Simulation summary

Zr2FeH5 (P4/ncc) by r²SCAN -> cell volume per atom 8 Å3/atom
Pd8Au7In3(331) surface (#65) by r²SCAN (remark: on (331), next to Au and Pd) -> r2SCAN energy of H2 fragments coadsorbed on neighboring sites -0.58 eV